MgCu2-type SrAl2 [Fd-3m] by DFT-r2SCAN -> average Bader volume per Sr atom 19.6 Å^3, average Bader volume per Al atom 25.4 Å^3
rock-salt strontium selenide by r²SCAN+rVV10 -> average Bader volume per Sr atom 19.5 Å^3, average Bader volume per Se atom 41.3 Å^3
YCoAl11 [C2/m] by DFT-r2SCAN -> average Bader volume per Y atom 16.4 Å^3, average Bader volume per Co atom 24.1 Å^3, average Bader volume per Al atom 15.6 Å^3
Mg4MnS5 [C2/m] by DFT-r2SCAN -> average Bader volume per Mg atom 5.6 Å^3, average Bader volume per Mn atom 11.4 Å^3, average Bader volume per S atom 28.4 Å^3
Bi<sub>2</sub>GaCa<sub>2</sub> [Cmc2<sub>1</sub>] by r²SCAN+rVV10 -> average Bader volume per Ca atom 16.0 Å^3, average Bader volume per Ga atom 23.7 Å^3, average Bader volume per Bi atom 46.5 Å^3
AuNi<sub>2</sub>Sc<sub>5</sub> [I4/mcm] by DFT-r2SCAN -> average Bader volume per Sc atom 13.0 Å^3, average Bader volume per Ni atom 24.9 Å^3, average Bader volume per Au atom 36.6 Å^3
Zn<sub>4</sub>Ag<sub>8</sub>Y [I4/mmm] by DFT-r2SCAN -> average Bader volume per Y atom 16.6 Å^3, average Bader volume per Ag atom 19.0 Å^3, average Bader volume per Zn atom 13.8 Å^3
URbOCl<sub>4</sub> [C2/m] by r²SCAN+rVV10 -> average Bader volume per Rb atom 26.9 Å^3, average Bader volume per U atom 16.8 Å^3, average Bader volume per O atom 16.1 Å^3, average Bader volume per Cl atom 31.6 Å^3
ordered NiGe<sub>0.5</sub>Si<sub>0.5</sub> [P2<sub>1</sub>/m] by DFT-r2SCAN -> average Bader volume per Ni atom 12.0 Å^3, average Bader volume per Ge atom 14.3 Å^3, average Bader volume per Si atom 12.1 Å^3
Ni2CrO2(BO3) [Pbam] by r²SCAN+U -> average Bader volume per Ni atom 8.6 Å^3, average Bader volume per Cr atom 7.7 Å^3, average Bader volume per B atom 1.6 Å^3, average Bader volume per O atom 11.4 Å^3
Ba6Er2Ga4O15 [P2/c] by DFT-r2SCAN -> average Bader volume per Ba atom 23.7 Å^3, average Bader volume per Er atom 12.4 Å^3, average Bader volume per Ga atom 9.1 Å^3, average Bader volume per O atom 15.4 Å^3
InVRh<sub>2</sub> [I4/mmm] by DFT-r2SCAN -> average Bader volume per Rh atom 17.8 Å^3, average Bader volume per V atom 10.2 Å^3, average Bader volume per In atom 14.5 Å^3
TlRhLa [P-62m] by DFT-r2SCAN -> average Bader volume per La atom 22.2 Å^3, average Bader volume per Rh atom 23.9 Å^3, average Bader volume per Tl atom 25.1 Å^3
Au<sub>3</sub>Ag<sub>5</sub>S<sub>4</sub> [P1] by DFT-r2SCAN -> average Bader volume per Ag atom 18.9 Å^3, average Bader volume per Au atom 24.4 Å^3, average Bader volume per S atom 21.0 Å^3
SrBaRb<sub>2</sub>Br<sub>6</sub> [P2<sub>1</sub>/c] by r²SCAN+rVV10 -> average Bader volume per Rb atom 30.0 Å^3, average Bader volume per Ba atom 28.1 Å^3, average Bader volume per Sr atom 19.3 Å^3, average Bader volume per Br atom 46.9 Å^3
Y5Ga2Sn2 [Cmce] by DFT-r2SCAN -> average Bader volume per Y atom 18.1 Å^3, average Bader volume per Ga atom 33.4 Å^3, average Bader volume per Sn atom 42.5 Å^3
Zn<sub>8</sub>Rh<sub>4</sub>Mg [I4/mmm] by DFT-r2SCAN -> average Bader volume per Mg atom 6.6 Å^3, average Bader volume per Rh atom 18.9 Å^3, average Bader volume per Zn atom 14.4 Å^3
ordered RhGe<sub>0.5</sub>Si<sub>0.5</sub> [Pmn2<sub>1</sub>] by DFT-r2SCAN -> average Bader volume per Rh atom 16.5 Å^3, average Bader volume per Ge atom 13.2 Å^3, average Bader volume per Si atom 11.1 Å^3
PdAgTlF<sub>6</sub> [P4<sub>2</sub>nm] by DFT-r2SCAN -> average Bader volume per Tl atom 27.6 Å^3, average Bader volume per Ag atom 20.8 Å^3, average Bader volume per Pd atom 10.9 Å^3, average Bader volume per F atom 15.4 Å^3
La6Al2C [Fm-3m] by DFT-r2SCAN -> average Bader volume per La atom 27.8 Å^3, average Bader volume per Al atom 40.9 Å^3, average Bader volume per C atom 15.2 Å^3
Y2NiPtSi4 [Amm2] by DFT-r2SCAN -> average Bader volume per Y atom 14.9 Å^3, average Bader volume per Ni atom 15.3 Å^3, average Bader volume per Pt atom 25.1 Å^3, average Bader volume per Si atom 16.6 Å^3
PdRh<sub>2</sub>CaC [P4/mmm] by DFT-r2SCAN -> average Bader volume per Ca atom 11.6 Å^3, average Bader volume per Rh atom 17.6 Å^3, average Bader volume per Pd atom 17.6 Å^3, average Bader volume per C atom 7.9 Å^3
Sn<sub>2</sub>Mg<sub>5</sub>Si<sub>2</sub> [Cmce] by DFT-r2SCAN -> average Bader volume per Mg atom 7.1 Å^3, average Bader volume per Sn atom 41.7 Å^3, average Bader volume per Si atom 36.1 Å^3
TaHf<sub>3</sub>Sc<sub>3</sub>N<sub>8</sub> [R-3m] by DFT-r2SCAN -> average Bader volume per Sc atom 9.0 Å^3, average Bader volume per Hf atom 10.8 Å^3, average Bader volume per Ta atom 9.5 Å^3, average Bader volume per N atom 13.9 Å^3